First-principles data

[DFT-r2SCAN] monoclinic Sr2Ca3Ag2 (C2/m): mean atoms-in-molecules (AIM) basin volume for Sr = 28.2 Å3, mean atoms-in-molecules (AIM) basin volume for Ca = 28.1 Å3, mean atoms-in-molecules (AIM) basin volume for Ag = 57.0 Å3
[r2SCAN+U] trigonal Ba3MnSn2O9 (P-3m1): ΔE_hull = 49 meV atom⁻¹, density = 7.04 g/cm^3, formation energy with SOC = -2.495 eV/atom
[DFT-r2SCAN] SrLa2Au6 (P6/mmm): reflectance at a wavelength of 450 nm = 39 %, reflectance at a wavelength of 550 nm = 49 %, reflectance at a wavelength of 633 nm = 56 %, reflectance at a wavelength of 650 nm = 57 %
[r2SCAN+rVV10] monoclinic C6H2N6O2 (P21/c): bulk modulus B = 25 GPa
[DFT-r2SCAN] rhombohedral Ca4ScNb3N8 (R-3m): first-neighbor distance r(Nb–N) = 2.16 angstrom, first-neighbor distance r(Sc–N) = 2.23 angstrom, first-neighbor distance r(Ca–N) = 2.40 angstrom
[DFT-r2SCAN] monoclinic Sr2CrO5 (C2/m) (remark: elastically unstable): elastic stiffness C44 = -28.1 GPa, elastic stiffness C55 = 15.3 GPa, elastic stiffness C66 = 0.3 GPa, elastic stiffness C15 = 9.1 GPa, elastic stiffness C25 = -0.4 GPa, elastic stiffness C35 = -11.8 GPa
[r2SCAN+U shifted to the HSE06 gap] BaFe2Nb2(PO4)6 (P21/c): b-axis refractive index at 589 nm = 1.81, n(589 nm) at 46° from c = 1.82, refractive index at 589 nm in a direction 40° from the a axis = 1.83
[r2SCAN shifted to the HSE06 gap] triclinic LiPTeO5 (P-1): refractive index at 589 nm in a direction 36° from the a axis = 1.77, principal refractive index at 589 nm (17° from b) = 1.92, n(589 nm) at 63° from c = 1.93
[DFT-r2SCAN] triclinic Ta3WMn8 (P1): plasma energy = 1.82 eV, r.m.s. Fermi speed = 1.43 ×10⁵ m/s, ρ_0λ product = 23.0 ×10⁻¹⁶ Ω m², lowest Drude plasma frequency = 1.78 eV, maximum plasma frequency = 1.85 eV, best-axis ρλ = 21.2 ×10⁻¹⁶ Ω m²
[DFT-r2SCAN] trigonal SrPd2InGa2 (P-3m1): main component V_zz of the EFG tensor at Sr = -1.63 ×10²¹ V/m², η_Q(Sr) = 0.00, magnitude of the Sr quadrupole coupling constant = 12.0 MHz, highest-frequency Sr NQR line = 2.00 MHz, main component V_zz of the EFG tensor at Pd = 0.88 ×10²¹ V/m², η_Q(Pd) = 0.00
[DFT-r2SCAN] monoclinic Sc5Se6 (C2/m): Fermi-level DOS projected onto Sc 3d orbitals (per eV per Sc atom) = 0.93, Fermi-level DOS projected onto Se 4p orbitals (per eV per Se atom) = 0.067
[r2SCAN+U+rVV10] trigonal Rb2LiCrCl6 (P-3m1): volume = 24.4 A^3/atom
[DFT-r2SCAN] Pm6IrO12 (R-3): absolute local spin moment on Ir with SOC included and 4f moments omitted = 1.16 μ_B
[DFT-r2SCAN] tetragonal Pt6CuGa (P4/mmm): ħω_p (intraband, unscreened) = 5.81 eV, position of the lowest plasmon resonance = 22.03 eV, LSPR quality factor −ε′/ε″ (λ = 633 nm) = 0.26, solar absorptivity of the opaque material = 31 %, visible light transmission (VLT) through a 10 nm film = 18 %, width of the hyperbolic region = 0.00 eV
[DFT-r2SCAN] monoclinic SrAu4Ge2 (C2/m): ħω_p (intraband, unscreened) = 4.11 eV, minimum Drude plasma frequency over polarization directions = 3.00 eV, position of the lowest plasmon resonance = 11.85 eV, LSPR quality factor −ε′/ε″ (λ = 633 nm) = 0.09, solar absorptivity of the opaque material = 42 %, visible light transmission (VLT) through a 10 nm film = 22 %
[r2SCAN+rVV10] trigonal PtTeSe (P3m1): volume = 22.6 A^3/atom